DFT-r2SCAN gives an O atom (bonded to 3 Ga; 2.92 Å from the defect) at interstitial H (charge -1; as a hydroxyl; nearest metals Ga at 2.2 Å, In at 2.6 Å, Ga at 2.8 Å, Ga at 2.8 Å and Ga at 3.1 Å) in amorphous In-Ga oxide (In:Ga = 1:5) (remark: not checked against measurements; a learned potential made the glass; metals trap two of the electrons, and in HSE06 such forms are almost never as stable as charge +1; includes a lasting rearrangement of the glass; without the cell's charged background, about 0.2 eV higher per unit of positive charge; with the core hole its sign may differ) an initial-state O 1s binding-energy shift (relative to its element's mean in the defect-free film) of 0.44 eV and an initial-state O 1s binding-energy shift (relative to the same atom without the defect) of 0.11 eV.
DFT-r2SCAN gives an O atom (bonded to 3 In and 1 Ga; to 3 In without the defect; 3.94 Å from the defect) at an O vacancy (charge +2; the missing O was bonded to 1 In and 2 Ga; nearest metals In at 2.3 Å, Ga at 2.3 Å, Ga at 2.4 Å, In at 2.9 Å and In at 3.4 Å) in amorphous In-Ga-Zn oxide (In:Ga:Zn = 3:2:1) (remark: not checked against measurements; a learned potential made the glass; includes a lasting rearrangement of the glass; without the cell's charged background, about 0.2 eV higher per unit of positive charge; with the core hole its sign may differ) an initial-state O 1s binding-energy shift (relative to its element's mean in the defect-free film) of 0.69 eV and an initial-state O 1s binding-energy shift (relative to the same atom without the defect) of 0.75 eV.
DFT-r2SCAN gives an O atom (bonded to 2 In, 1 Ga and 1 Zn; 2.94 Å from the defect) at an O vacancy with one H 2.3 Å away (charge -1; as H on metal; the missing O was bonded to 3 In and 1 Ga; the metals nearest to the vacant site are In at 1.9 Å, In at 1.9 Å, Ga at 2.1 Å, In at 2.6 Å and Ga at 3.6 Å) in amorphous form of InGaZnO4 (remark: not checked against measurements; a learned potential made the glass; it may ionize in a larger cell; metals trap two of the electrons, and in HSE06 such forms are almost never as stable as charge +1; without the cell's charged background, about 0.2 eV higher per unit of positive charge; with the core hole its sign may differ) an initial-state O 1s binding-energy shift (relative to its element's mean in the defect-free film) of -0.42 eV and an initial-state O 1s binding-energy shift (relative to the same atom without the defect) of 0.07 eV.
DFT-r2SCAN predicts that an O atom (bonded to 3 Ga; 3.12 Å from the defect) (the lower in shift of 2 such) at an O vacancy (charge +2; the missing O was bonded to 3 Ga; nearest metals Ga at 1.7 Å, Ga at 2.0 Å, Ga at 2.8 Å, Ga at 3.3 Å and Ga at 3.3 Å) in amorphous Ga2O3 (remark: not checked against measurements; a learned potential made the glass; includes a lasting rearrangement of the glass; without the cell's charged background, about 0.2 eV higher per unit of positive charge; with the core hole its sign may differ) has an initial-state O 1s binding-energy shift (relative to its element's mean in the defect-free film) of -0.10 eV and an initial-state O 1s binding-energy shift (relative to the same atom without the defect) of -0.18 eV.
DFT-r2SCAN predicts that an O atom (bonded to 1 In and 2 Ga; 3.93 Å from the defect) at an O vacancy (charge 0; the missing O was bonded to 1 In and 2 Ga; nearest metals Ga at 1.8 Å, In at 1.8 Å, Ga at 2.6 Å, Ga at 3.3 Å and Ga at 3.3 Å) in amorphous InGaZnO_x (In/Ga/Zn molar ratio 1/4/1) (remark: not checked against measurements; a learned potential made the glass; with the core hole its sign may differ) has an initial-state O 1s binding-energy shift (relative to its element's mean in the defect-free film) of -0.31 eV and an initial-state O 1s binding-energy shift (relative to the same atom without the defect) of -0.11 eV.
DFT-r2SCAN gives an O atom (bonded to 2 In and 2 Zn; 3.74 Å from the defect) at an O vacancy (charge +2; the missing O was bonded to 1 In and 2 Ga; nearest metals Ga at 1.9 Å, In at 2.0 Å, Ga at 2.2 Å, In at 2.9 Å and Ga at 3.6 Å) in amorphous InGaZnO_x (In/Ga/Zn molar ratio 2/3/1) (remark: not checked against measurements; a learned potential made the glass; includes a lasting rearrangement of the glass; without the cell's charged background, about 0.2 eV higher per unit of positive charge; with the core hole its sign may differ) an initial-state O 1s binding-energy shift (relative to its element's mean in the defect-free film) of 0.04 eV and an initial-state O 1s binding-energy shift (relative to the same atom without the defect) of 0.10 eV.
DFT-r2SCAN gives an O atom (bonded to 1 Ga and 2 Zn; 3.38 Å from the defect) at an O vacancy holding one H (charge +1; as H on metal; the missing O was bonded to 3 Ga; nearest metals Ga at 1.7 Å, Ga at 2.1 Å, Ga at 3.0 Å, Ga at 3.0 Å and Zn at 3.1 Å) in amorphous gallium zinc oxide with an atomic Ga:Zn ratio of 2:1 (remark: not checked against measurements; a learned potential made the glass; without the cell's charged background, about 0.2 eV higher per unit of positive charge; with the core hole its sign may differ) an initial-state O 1s binding-energy shift (relative to its element's mean in the defect-free film) of -0.38 eV and an initial-state O 1s binding-energy shift (relative to the same atom without the defect) of 0.01 eV.
DFT-r2SCAN gives an O atom (bonded to 2 Ga and 1 Zn; 2.95 Å from the defect) at an O vacancy holding two H (charge 0; as two H on metals; the missing O was bonded to 3 Ga; nearest metals Ga at 1.8 Å, Ga at 2.1 Å, Ga at 2.2 Å, Ga at 3.1 Å and Zn at 3.4 Å) in amorphous Ga-Zn oxide (Ga:Zn = 5:1) (remark: not checked against measurements; a learned potential made the glass; with the core hole its sign may differ) an initial-state O 1s binding-energy shift (relative to its element's mean in the defect-free film) of -0.17 eV and an initial-state O 1s binding-energy shift (relative to the same atom without the defect) of -0.22 eV.